DFT results

Compound & Symmetry & Theory & Shear modulus G [GPa] & Tensile modulus [GPa] \\
\hline
Sn2GaSb & I-42d, No. 122 & r²SCAN+rVV10 & 27 & 68 \\